Simulation summary

According to SevenNet-l3i5 (machine-learned potential), VMoC [P3m1] has a ΔH<sub>f</sub> of -0.30 eV atom⁻¹.
At the PET-OMAD-S+D3(BJ) (machine-learned potential) level, WZ indium phosphide shows a C44 of 26.40 GPa, a ν<sub>VRH</sub> of 0.310, an empirically predicted hardness H<sub>V</sub> of 4.564 GPa, a longitudinal sound speed in the polycrystalline material of 4.736 km/s, a shear sound speed (polycrystalline) of 2.483 km/s and a Debye temperature Θ<sub>D</sub> from the average sound velocity of 283.9 K. In the lab, InP (F-43m) shows a Poisson's ratio of 0.36, a microindentation hardness of 540 kgf/mm², a longitudinal speed of sound of 5.13 km/s and a transverse speed of sound of 3.08 km/s. In the lab, InP (zincblende, F-43m) shows a Debye temperature of 321 K (0 K).
According to PBE, Nb<sub>4</sub>FeSi [P4/mcc, #124] has an average volume per atom of 16.3 Å³ per atom.
At the PET-OMAD-S (machine-learned potential) level, Ta<sub>3</sub>Mo<sub>4</sub> [C2/m, #12] shows an average volume per atom of 16.2 Å³ per atom.
At the MS2 level, δ-tantalum nitride shows a near-Fermi-level density of states (DOS, window half-width ≈ 0.2 eV) of 0.404 states/eV per atom, a Voigt–Reuss–Hill shear modulus of 116.4 GPa, an E<sub>Hill</sub> of 315.2 GPa, a C11 of 771.5 GPa, a C12 of 154.0 GPa and a C44 of 52.10 GPa. As measured, TaN (hexagonal) has a Young's modulus of 590 GPa.
According to PBEsol, Ag<sub>2</sub>GaAlS<sub>4</sub> [Aem2, #39] has a bulk modulus of 69 GPa.
According to SCAN, Si<sub>2</sub>N<sub>2</sub>O (disilicon dinitride oxide) [Cmc2<sub>1</sub>, #36] (at p = 16 GPa) has a calculated band gap of 6.44 eV.
According to PBE+U, PdNiPt<sub>2</sub>O<sub>6</sub> [Cmmm, #65] has a cell length a of 7.185 Å, a b lattice parameter of 9.973 Å and a lattice constant c of 3.186 Å.